Relaxed structures from a DFT study of Pt(MeCp)Me3 adsorbed on GaN(0001), with OH on three in four of the top Ga atoms and H2O on the rest

They can include metastable forms and reference structures, such as a clean host or a free molecule. Learned potentials proposed many of the starting structures, and made any amorphous part.

A slab (C9Ga48H40N48O12Pt), relaxed in r2SCAN+rVV10 with the first 57 atoms held:
158
Lattice="11.0056 0 0 -5.5028 9.5311 0 0 0 33" pbc="T T F"
H 1.828 0.011 5
H -0.904 1.588 5.001
H 1.827 3.166 5.001
H 7.331 3.188 5
H 4.599 4.765 5.001
H 7.33 6.343 5
H 1.828 6.365 5.001
H -0.904 7.942 5.001
H 1.827 9.52 5.001
N 7.339 0.003 6.021
N 4.586 1.588 5.954
N 10.085 1.588 6.021
N 1.836 3.18 6.021
N 7.339 3.174 6.02
N -0.917 4.766 5.954
N 4.582 4.765 6.021
N -3.667 6.357 6.02
N 1.836 6.351 6.021
N -0.921 7.942 6.021
N 4.586 7.942 5.954
N -3.667 9.528 6.02
Ga 3.708 0.068 6.604
Ga 0.917 1.588 6.64
Ga 6.341 1.589 6.604
Ga 3.708 3.109 6.604
Ga -1.795 3.245 6.604
Ga 0.839 4.766 6.604
Ga 6.42 4.765 6.64
Ga -1.795 6.286 6.604
Ga 3.708 6.422 6.604
Ga 0.917 7.942 6.64
Ga 6.342 7.943 6.604
Ga 3.708 9.463 6.603
N 3.668 0 8.56
N 9.171 0 8.56
N 0.917 1.589 8.56
N 6.42 1.589 8.56
N -1.834 3.177 8.56
N 3.668 3.177 8.56
N 0.917 4.766 8.56
N 6.42 4.766 8.56
N -1.834 6.354 8.56
N 3.668 6.354 8.56
N -4.586 7.943 8.56
N 0.917 7.943 8.56
Ga 1.834 0 9.198
Ga 7.337 0 9.198
Ga -0.917 1.589 9.198
Ga 4.586 1.589 9.198
Ga 1.834 3.177 9.198
Ga 7.337 3.177 9.198
Ga -0.917 4.766 9.198
Ga 4.586 4.766 9.198
Ga -3.668 6.354 9.198
Ga 1.834 6.354 9.198
Ga -0.917 7.943 9.198
Ga 4.586 7.943 9.198
N -0.914 1.603 11.133
N 1.836 3.173 11.145
N 7.334 3.163 11.143
N -0.916 4.775 11.141
N 4.588 4.77 11.143
N 7.339 6.342 11.134
N 1.828 6.353 11.143
N -0.912 7.944 11.144
N 4.583 7.955 11.137
N -3.669 9.526 11.131
N 1.826 9.524 11.147
N 4.586 1.59 11.151
Ga 9.168 0.023 11.773
Ga 0.917 1.577 11.78
Ga 6.416 1.577 11.814
Ga -1.833 3.192 11.79
Ga 3.673 3.179 11.785
Ga 0.912 4.763 11.794
Ga 6.429 4.754 11.786
Ga -1.835 6.36 11.8
Ga 3.664 6.367 11.767
Ga 0.914 7.936 11.816
Ga 6.425 7.932 11.767
Ga -1.838 9.528 11.791
N 9.18 0.044 13.71
N 0.926 1.569 13.713
N -1.835 3.207 13.722
N 0.918 4.749 13.746
N 6.427 4.738 13.723
N -1.848 6.365 13.74
N 3.675 6.384 13.712
N 6.421 7.919 13.7
N -1.85 9.53 13.727
N 6.408 1.558 13.777
N 3.677 3.199 13.753
N 0.918 7.917 13.767
Ga 1.831 3.159 14.302
Ga 4.603 4.794 14.289
Ga 4.595 7.979 14.264
Ga -0.906 1.633 14.368
Ga 4.566 1.575 14.385
Ga 7.35 3.152 14.392
Ga -0.928 4.782 14.406
Ga 1.847 6.332 14.399
Ga 7.332 6.339 14.378
Ga -0.933 7.948 14.399
Ga -3.678 9.508 14.372
Ga 1.854 9.505 14.398
O 4.262 1.653 16.212
O -0.669 1.885 16.173
O 1.959 2.85 16.22
O 7.575 3.11 16.203
O 4.666 5.072 16.204
O -0.827 5.187 16.19
O 2.222 6.113 16.192
O 6.977 6.324 16.196
O -0.999 8.178 16.217
O 4.636 8.23 16.188
O 2.222 9.327 16.2
O -3.991 9.417 16.195
H 2.815 2.307 16.385
H 3.815 5.545 16.449
H 5.502 5.622 16.395
H 3.79 8.728 16.413
H 5.475 8.761 16.388
H 1.164 2.332 16.492
H 4.301 0.754 16.578
H 9.499 2.196 16.556
H -0.958 7.308 16.642
H -3.4 8.752 16.579
H 1.553 8.796 16.65
H 6.824 2.714 16.66
H 1.478 5.698 16.651
H 7.612 5.77 16.673
H -0.928 4.438 16.788
H 8.238 1.152 18.101
H 7.915 4.441 18.122
H -0.015 0.738 18.276
H 0.178 3.268 18.319
H -1.983 5.663 18.81
H 0.038 4.931 18.945
C -2.684 4.859 19.044
C 8.404 1.325 19.154
C 0.015 3.873 19.214
C -0.179 0.398 19.3
H 5.241 8.838 19.278
H 7.513 5.266 19.655
H 0.7 0.651 19.895
C 9.59 0.997 19.877
H 6.449 2.171 19.852
H 0.822 3.677 19.923
C 7.447 1.834 20.09
Pt -1.775 3.311 20.059
H -0.925 5.656 20.982
C 9.371 1.324 21.246
C 8.036 1.832 21.376
C -1.345 4.768 21.454
H 10.08 1.179 22.047
H -2.263 5.044 21.976
H -0.624 4.37 22.169
H 7.569 2.162 22.291

A slab (C9Ga48H40N48O12Pt), relaxed in r2SCAN+rVV10 with the first 57 atoms held:
158
Lattice="11.0056 0 0 -5.5028 9.5311 0 0 0 33" pbc="T T F"
H 1.828 0.011 5
H -0.904 1.588 5.001
H 1.827 3.166 5.001
H 7.331 3.188 5
H 4.599 4.765 5.001
H 7.33 6.343 5
H 1.828 6.365 5.001
H -0.904 7.942 5.001
H 1.827 9.52 5.001
N 7.339 0.003 6.021
N 4.586 1.588 5.954
N 10.085 1.588 6.021
N 1.836 3.18 6.021
N 7.339 3.174 6.02
N -0.917 4.766 5.954
N 4.582 4.765 6.021
N -3.667 6.357 6.02
N 1.836 6.351 6.021
N -0.921 7.942 6.021
N 4.586 7.942 5.954
N -3.667 9.528 6.02
Ga 3.708 0.068 6.604
Ga 0.917 1.588 6.64
Ga 6.341 1.589 6.604
Ga 3.708 3.109 6.604
Ga -1.795 3.245 6.604
Ga 0.839 4.766 6.604
Ga 6.42 4.765 6.64
Ga -1.795 6.286 6.604
Ga 3.708 6.422 6.604
Ga 0.917 7.942 6.64
Ga 6.342 7.943 6.604
Ga 3.708 9.463 6.603
N 3.668 0 8.56
N 9.171 0 8.56
N 0.917 1.589 8.56
N 6.42 1.589 8.56
N -1.834 3.177 8.56
N 3.668 3.177 8.56
N 0.917 4.766 8.56
N 6.42 4.766 8.56
N -1.834 6.354 8.56
N 3.668 6.354 8.56
N -4.586 7.943 8.56
N 0.917 7.943 8.56
Ga 1.834 0 9.198
Ga 7.337 0 9.198
Ga -0.917 1.589 9.198
Ga 4.586 1.589 9.198
Ga 1.834 3.177 9.198
Ga 7.337 3.177 9.198
Ga -0.917 4.766 9.198
Ga 4.586 4.766 9.198
Ga -3.668 6.354 9.198
Ga 1.834 6.354 9.198
Ga -0.917 7.943 9.198
Ga 4.586 7.943 9.198
N -0.913 1.601 11.132
N 1.835 3.174 11.142
N 7.336 3.163 11.145
N -0.917 4.772 11.14
N 4.585 4.77 11.141
N 7.339 6.34 11.131
N 1.827 6.36 11.145
N -0.91 7.94 11.146
N 4.585 7.954 11.134
N -3.667 9.526 11.128
N 4.59 1.592 11.154
N 1.822 9.529 11.154
Ga 9.168 0.02 11.771
Ga 0.918 1.576 11.778
Ga 6.418 1.585 11.828
Ga -1.832 3.189 11.794
Ga 3.67 3.179 11.784
Ga 0.912 4.765 11.787
Ga 6.427 4.753 11.781
Ga -1.838 6.355 11.801
Ga 3.664 6.368 11.765
Ga -4.578 7.931 11.764
Ga 0.914 7.941 11.827
Ga -1.836 9.527 11.786
N 9.179 0.036 13.703
N 0.93 1.568 13.708
N -1.83 3.198 13.73
N 6.419 4.737 13.712
N 0.919 4.755 13.731
N -1.854 6.354 13.741
N 3.676 6.388 13.711
N 6.426 7.92 13.694
N -1.845 9.528 13.715
N 6.408 1.578 13.807
N 3.667 3.199 13.751
N 0.916 7.929 13.793
Ga 1.821 3.165 14.305
Ga 4.598 4.79 14.283
Ga 4.603 7.98 14.262
Ga -0.902 1.619 14.366
Ga 4.551 1.578 14.388
Ga 7.356 3.173 14.409
Ga -0.918 4.778 14.404
Ga 1.849 6.332 14.391
Ga 7.318 6.339 14.381
Ga -0.947 7.943 14.398
Ga -3.67 9.509 14.367
Ga 1.859 9.519 14.411
O 4.179 1.622 16.198
O -0.573 1.802 16.164
O 1.87 2.868 16.224
O 7.642 3.39 16.214
O -0.696 5.088 16.2
O 4.603 5.057 16.201
O 2.189 6.057 16.184
O 6.966 6.225 16.198
O -1.131 8.142 16.213
O 4.699 8.244 16.18
O -3.944 9.339 16.191
O 2.372 9.506 16.18
H 2.691 2.297 16.404
H 3.722 5.506 16.417
H 5.411 5.638 16.391
H 5.588 8.73 16.361
H 3.902 8.812 16.402
H 1.026 2.379 16.454
H 7.378 5.396 16.5
H -3.292 8.706 16.532
H 4.201 0.719 16.553
H 1.447 5.581 16.589
H -1.06 7.268 16.626
H 9.623 1.995 16.655
H -1.234 4.486 16.727
H 7.004 2.946 16.786
H 1.717 9.379 16.876
H 1.019 7.601 17.686
H 6.044 1.559 17.868
H 3.681 7.221 18.43
H 9.263 0.206 18.48
C 0.951 7.755 18.752
C 6.269 1.818 18.905
H 6.961 2.661 18.937
H 8.933 1.861 19.031
H -1.117 8.558 19.039
C 8.925 0.809 19.324
H 3.228 5.745 19.274
H 5.336 2.115 19.387
C 3.301 6.832 19.375
C -0.191 8.218 19.479
C 1.965 7.408 19.699
Pt 7.045 0.177 19.881
H 9.612 0.675 20.162
H 4.027 7.048 20.159
C 0.112 8.173 20.86
C 1.453 7.679 20.996
H 7.816 2.406 21.111
C 7.284 1.513 21.436
H -0.545 8.459 21.666
H 6.302 1.8 21.816
H 1.98 7.514 21.925
H 7.856 1.027 22.228

A slab (C9Ga48H40N48O12Pt), relaxed in r2SCAN+rVV10 with the first 57 atoms held:
158
Lattice="11.0056 0 0 -5.5028 9.5311 0 0 0 33" pbc="T T F"
H 1.828 0.011 5
H -0.904 1.588 5.001
H 1.827 3.166 5.001
H 7.331 3.188 5
H 4.599 4.765 5.001
H 7.33 6.343 5
H 1.828 6.365 5.001
H -0.904 7.942 5.001
H 1.827 9.52 5.001
N 7.339 0.003 6.021
N 4.586 1.588 5.954
N 10.085 1.588 6.021
N 1.836 3.18 6.021
N 7.339 3.174 6.02
N -0.917 4.766 5.954
N 4.582 4.765 6.021
N -3.667 6.357 6.02
N 1.836 6.351 6.021
N -0.921 7.942 6.021
N 4.586 7.942 5.954
N -3.667 9.528 6.02
Ga 3.708 0.068 6.604
Ga 0.917 1.588 6.64
Ga 6.341 1.589 6.604
Ga 3.708 3.109 6.604
Ga -1.795 3.245 6.604
Ga 0.839 4.766 6.604
Ga 6.42 4.765 6.64
Ga -1.795 6.286 6.604
Ga 3.708 6.422 6.604
Ga 0.917 7.942 6.64
Ga 6.342 7.943 6.604
Ga 3.708 9.463 6.603
N 3.668 0 8.56
N 9.171 0 8.56
N 0.917 1.589 8.56
N 6.42 1.589 8.56
N -1.834 3.177 8.56
N 3.668 3.177 8.56
N 0.917 4.766 8.56
N 6.42 4.766 8.56
N -1.834 6.354 8.56
N 3.668 6.354 8.56
N -4.586 7.943 8.56
N 0.917 7.943 8.56
Ga 1.834 0 9.198
Ga 7.337 0 9.198
Ga -0.917 1.589 9.198
Ga 4.586 1.589 9.198
Ga 1.834 3.177 9.198
Ga 7.337 3.177 9.198
Ga -0.917 4.766 9.198
Ga 4.586 4.766 9.198
Ga -3.668 6.354 9.198
Ga 1.834 6.354 9.198
Ga -0.917 7.943 9.198
Ga 4.586 7.943 9.198
N -0.912 1.6 11.131
N 1.835 3.174 11.143
N 7.337 3.164 11.145
N -0.916 4.774 11.139
N 4.586 4.771 11.142
N 7.337 6.341 11.132
N 1.828 6.36 11.143
N -0.912 7.941 11.145
N 4.585 7.955 11.136
N -3.666 9.525 11.129
N 4.591 1.593 11.155
N 1.822 9.53 11.154
Ga 9.167 0.021 11.773
Ga 0.919 1.575 11.775
Ga 6.419 1.585 11.832
Ga -1.829 3.189 11.79
Ga 3.67 3.179 11.784
Ga 0.913 4.767 11.786
Ga 6.427 4.753 11.784
Ga -1.839 6.356 11.799
Ga 3.664 6.369 11.766
Ga -4.579 7.932 11.767
Ga 0.913 7.94 11.823
Ga -1.834 9.529 11.787
N 3.66 0 13.717
N 9.178 0.039 13.707
N 0.932 1.566 13.705
N -1.823 3.2 13.722
N 6.419 4.734 13.717
N 0.92 4.76 13.731
N -1.857 6.355 13.738
N 3.675 6.389 13.712
N 6.425 7.921 13.699
N 6.414 1.577 13.813
N 3.667 3.2 13.751
N 0.914 7.926 13.782
Ga 1.82 3.167 14.297
Ga 4.596 4.792 14.285
Ga 4.6 7.982 14.268
Ga -0.898 1.621 14.36
Ga 4.555 1.581 14.394
Ga 7.365 3.172 14.407
Ga -0.916 4.782 14.399
Ga 1.848 6.337 14.395
Ga 7.318 6.339 14.383
Ga -0.946 7.944 14.392
Ga -3.667 9.51 14.37
Ga 1.858 9.509 14.416
O 4.178 1.664 16.2
O -0.597 1.788 16.169
O 1.833 2.869 16.214
O 7.708 3.39 16.205
O -0.69 5.07 16.198
O 4.587 5.07 16.202
O 2.192 6.094 16.191
O 6.964 6.218 16.199
O -1.119 8.141 16.206
O 4.681 8.233 16.189
O -3.929 9.346 16.196
O 2.295 9.423 16.203
H 2.644 2.294 16.398
H 0.975 2.386 16.428
H 3.706 5.53 16.414
H 5.397 5.646 16.395
H 5.548 8.727 16.387
H 3.868 8.772 16.427
H 7.367 5.383 16.497
H -3.278 8.705 16.524
H 4.274 0.79 16.61
H 9.618 2.14 16.6
H 1.443 5.655 16.622
H -1.012 7.272 16.622
H -1.324 4.551 16.707
H 7.116 2.919 16.806
H 1.624 9.026 16.772
H 5.746 2.292 17.954
H 3.736 3.487 18.237
H 0.143 8.596 18.197
H 2.636 0.793 18.32
H 7.272 1.536 18.508
C 6.364 2.051 18.825
H 2.239 3.89 19.07
H 1.679 8.934 19.055
C 3.268 3.55 19.22
C 0.606 8.776 19.171
C 2.97 0.964 19.333
H 6.634 2.966 19.357
H 3.792 4.308 19.803
H 0.452 7.901 19.805
C 3.283 2.232 19.916
Pt 5.192 0.874 20.042
H -2.596 8.445 20.227
C -2.424 9.503 20.357
H 7.757 0.932 20.747
C 6.824 0.846 21.303
C 3.602 2.011 21.284
C 3.469 0.608 21.559
H 1.329 9.442 21.866
H 6.744 1.687 21.994
H 3.873 2.778 21.994
H 3.633 0.128 22.51

A slab (C9Ga48H40N48O12Pt), relaxed in r2SCAN+rVV10 with the first 57 atoms held:
158
Lattice="11.0056 0 0 -5.5028 9.5311 0 0 0 33" pbc="T T F"
H 1.828 0.011 5
H -0.904 1.588 5.001
H 1.827 3.166 5.001
H 7.331 3.188 5
H 4.599 4.765 5.001
H 7.33 6.343 5
H 1.828 6.365 5.001
H -0.904 7.942 5.001
H 1.827 9.52 5.001
N 7.339 0.003 6.021
N 4.586 1.588 5.954
N 10.085 1.588 6.021
N 1.836 3.18 6.021
N 7.339 3.174 6.02
N -0.917 4.766 5.954
N 4.582 4.765 6.021
N -3.667 6.357 6.02
N 1.836 6.351 6.021
N -0.921 7.942 6.021
N 4.586 7.942 5.954
N -3.667 9.528 6.02
Ga 3.708 0.068 6.604
Ga 0.917 1.588 6.64
Ga 6.341 1.589 6.604
Ga 3.708 3.109 6.604
Ga -1.795 3.245 6.604
Ga 0.839 4.766 6.604
Ga 6.42 4.765 6.64
Ga -1.795 6.286 6.604
Ga 3.708 6.422 6.604
Ga 0.917 7.942 6.64
Ga 6.342 7.943 6.604
Ga 3.708 9.463 6.603
N 3.668 0 8.56
N 9.171 0 8.56
N 0.917 1.589 8.56
N 6.42 1.589 8.56
N -1.834 3.177 8.56
N 3.668 3.177 8.56
N 0.917 4.766 8.56
N 6.42 4.766 8.56
N -1.834 6.354 8.56
N 3.668 6.354 8.56
N -4.586 7.943 8.56
N 0.917 7.943 8.56
Ga 1.834 0 9.198
Ga 7.337 0 9.198
Ga -0.917 1.589 9.198
Ga 4.586 1.589 9.198
Ga 1.834 3.177 9.198
Ga 7.337 3.177 9.198
Ga -0.917 4.766 9.198
Ga 4.586 4.766 9.198
Ga -3.668 6.354 9.198
Ga 1.834 6.354 9.198
Ga -0.917 7.943 9.198
Ga 4.586 7.943 9.198
N -0.912 1.601 11.133
N 1.835 3.172 11.142
N 7.338 3.163 11.144
N -0.917 4.775 11.142
N 4.585 4.769 11.142
N 7.338 6.341 11.133
N 1.828 6.356 11.141
N -0.913 7.94 11.145
N 4.585 7.956 11.135
N -3.666 9.525 11.13
N 4.59 1.59 11.154
N 1.824 9.528 11.152
Ga 9.168 0.022 11.774
Ga 0.919 1.575 11.778
Ga 6.419 1.584 11.826
Ga -1.83 3.19 11.794
Ga 3.67 3.177 11.784
Ga 0.913 4.764 11.788
Ga 6.427 4.752 11.779
Ga -1.838 6.357 11.805
Ga 3.664 6.37 11.763
Ga -4.58 7.932 11.767
Ga 0.913 7.937 11.816
Ga -1.835 9.527 11.791
N 9.179 0.042 13.71
N 0.932 1.565 13.708
N -1.827 3.202 13.729
N 6.417 4.733 13.71
N 0.922 4.753 13.733
N -1.856 6.357 13.749
N 3.674 6.391 13.708
N 6.422 7.92 13.699
N -1.843 9.527 13.723
N 6.414 1.572 13.804
N 3.669 3.195 13.75
N 0.914 7.92 13.769
Ga 1.823 3.162 14.305
Ga 4.595 4.791 14.273
Ga 4.598 7.983 14.269
Ga -0.898 1.626 14.366
Ga 4.559 1.577 14.395
Ga 7.355 3.167 14.401
Ga -0.915 4.78 14.411
Ga 1.847 6.335 14.388
Ga 7.314 6.338 14.38
Ga -0.937 7.943 14.402
Ga -3.668 9.507 14.371
Ga 1.855 9.504 14.402
O 4.219 1.642 16.209
O -0.581 1.795 16.169
O 1.865 2.866 16.224
O 7.671 3.397 16.198
O -0.636 5.096 16.195
O 4.557 5.069 16.19
O 2.185 6.096 16.19
O 6.965 6.198 16.195
O -1.016 8.177 16.221
O 4.685 8.228 16.193
O -3.945 9.347 16.194
O 2.24 9.365 16.197
H 2.675 2.296 16.419
H 1.013 2.381 16.447
H 3.665 5.525 16.392
H 5.357 5.648 16.391
H 5.553 8.731 16.387
H 3.873 8.754 16.444
H 7.339 5.335 16.458
H 4.28 0.744 16.573
H 9.651 2.139 16.636
H 1.437 5.635 16.601
H -0.938 7.31 16.648
H -3.289 8.736 16.561
H 1.561 8.876 16.678
H 7.085 2.954 16.825
H -1.262 4.638 16.767
H 5.126 3.269 17.856
H 8.133 1.345 18.12
H -2.813 4.98 18.404
H 6.039 5.999 18.6
C 5.307 3.22 18.919
H -1.386 4.042 18.92
H 9.578 1.926 18.984
C 8.543 1.603 19.099
H 4.363 6.065 19.137
C -2.332 4.478 19.247
H 5.265 1.02 19.318
C 5.375 5.776 19.437
H 8.53 0.711 19.73
C 5.324 2.027 19.705
C 5.411 4.334 19.815
Pt 7.381 3.056 19.986
H -2.121 5.217 20.024
H 5.668 6.408 20.276
C 5.453 2.386 21.069
H -1.223 2.937 21.119
C 5.509 3.819 21.134
C 8.766 2.903 21.508
H 5.491 1.708 21.907
H 8.616 1.959 22.033
H 5.595 4.412 22.031
H 8.62 3.734 22.199

A slab (C9Ga48H40N48O12Pt), relaxed in r2SCAN+rVV10 with the first 57 atoms held:
158
Lattice="11.0056 0 0 -5.5028 9.5311 0 0 0 33" pbc="T T F"
H 1.828 0.011 5
H -0.904 1.588 5.001
H 1.827 3.166 5.001
H 7.331 3.188 5
H 4.599 4.765 5.001
H 7.33 6.343 5
H 1.828 6.365 5.001
H -0.904 7.942 5.001
H 1.827 9.52 5.001
N 7.339 0.003 6.021
N 4.586 1.588 5.954
N 10.085 1.588 6.021
N 1.836 3.18 6.021
N 7.339 3.174 6.02
N -0.917 4.766 5.954
N 4.582 4.765 6.021
N -3.667 6.357 6.02
N 1.836 6.351 6.021
N -0.921 7.942 6.021
N 4.586 7.942 5.954
N -3.667 9.528 6.02
Ga 3.708 0.068 6.604
Ga 0.917 1.588 6.64
Ga 6.341 1.589 6.604
Ga 3.708 3.109 6.604
Ga -1.795 3.245 6.604
Ga 0.839 4.766 6.604
Ga 6.42 4.765 6.64
Ga -1.795 6.286 6.604
Ga 3.708 6.422 6.604
Ga 0.917 7.942 6.64
Ga 6.342 7.943 6.604
Ga 3.708 9.463 6.603
N 3.668 0 8.56
N 9.171 0 8.56
N 0.917 1.589 8.56
N 6.42 1.589 8.56
N -1.834 3.177 8.56
N 3.668 3.177 8.56
N 0.917 4.766 8.56
N 6.42 4.766 8.56
N -1.834 6.354 8.56
N 3.668 6.354 8.56
N -4.586 7.943 8.56
N 0.917 7.943 8.56
Ga 1.834 0 9.198
Ga 7.337 0 9.198
Ga -0.917 1.589 9.198
Ga 4.586 1.589 9.198
Ga 1.834 3.177 9.198
Ga 7.337 3.177 9.198
Ga -0.917 4.766 9.198
Ga 4.586 4.766 9.198
Ga -3.668 6.354 9.198
Ga 1.834 6.354 9.198
Ga -0.917 7.943 9.198
Ga 4.586 7.943 9.198
N -0.912 1.603 11.132
N 1.837 3.173 11.144
N 7.335 3.163 11.145
N -0.916 4.773 11.141
N 4.588 4.77 11.142
N 7.339 6.34 11.132
N 1.828 6.356 11.143
N -0.912 7.942 11.144
N 4.585 7.955 11.135
N -3.668 9.527 11.13
N 4.59 1.593 11.154
N 1.824 9.527 11.15
Ga 9.169 0.022 11.77
Ga 0.918 1.577 11.78
Ga 6.419 1.581 11.827
Ga -1.833 3.191 11.794
Ga 3.672 3.18 11.786
Ga 0.913 4.764 11.79
Ga 6.428 4.752 11.784
Ga -1.836 6.357 11.798
Ga 3.665 6.368 11.766
Ga -4.578 7.932 11.766
Ga 0.914 7.938 11.819
Ga -1.836 9.529 11.786
N 3.657 0 13.717
N 9.181 0.042 13.702
N 0.929 1.569 13.714
N -1.833 3.203 13.727
N 6.423 4.735 13.719
N 0.919 4.753 13.739
N -1.849 6.36 13.738
N 3.676 6.388 13.71
N 6.428 7.919 13.697
N 6.413 1.565 13.802
N 3.672 3.202 13.754
N 0.915 7.92 13.774
Ga 1.825 3.164 14.306
Ga 4.6 4.797 14.287
Ga 4.601 7.982 14.263
Ga -0.903 1.625 14.366
Ga 4.559 1.578 14.384
Ga 7.355 3.164 14.409
Ga -0.924 4.782 14.403
Ga 1.848 6.334 14.396
Ga 7.328 6.338 14.377
Ga -0.94 7.947 14.391
Ga -3.67 9.508 14.368
Ga 1.861 9.501 14.408
O 4.2 1.639 16.201
O -0.663 1.853 16.175
O 1.9 2.86 16.228
O 7.625 3.248 16.224
O -0.782 5.144 16.197
O 4.653 5.072 16.203
O 2.222 6.11 16.184
O 6.996 6.258 16.2
O -1.079 8.164 16.208
O 4.703 8.231 16.173
O -3.949 9.387 16.195
O 2.303 9.351 16.189
H 2.741 2.301 16.393
H 3.797 5.539 16.448
H 5.483 5.631 16.391
H 3.878 8.745 16.425
H 5.563 8.742 16.372
H 1.086 2.355 16.482
H 4.204 0.734 16.552
H 9.49 2.099 16.567
H 7.535 5.542 16.57
H -1.042 7.293 16.632
H -3.321 8.743 16.556
H 6.873 2.949 16.749
H -1.001 4.382 16.743
H 1.468 5.732 16.658
H 1.671 8.862 16.731
H 6.21 1.043 17.694
H 0.359 7.268 18.23
H 3.023 7.485 18.234
H -1.625 9.129 18.578
C 6.312 1.061 18.767
H 3.3 1.2 19.033
H 8.423 1.727 19.061
H 3.994 8.708 19.093
C 3.245 7.921 19.208
C 0.59 7.092 19.283
C 3.885 0.342 19.378
H 1.214 6.2 19.363
C 7.473 1.453 19.496
C 5.276 0.76 19.711
H -0.337 6.933 19.838
H 3.648 7.144 19.858
Pt 1.543 8.763 20.016
H -2.122 9.448 20.246
C 7.181 1.378 20.88
C 5.817 0.943 21.007
H 2.079 6.561 21.412
H 7.851 1.622 21.689
C 1.944 7.609 21.676
H 5.285 0.787 21.934
H 2.854 7.975 22.154
H 1.107 7.695 22.37
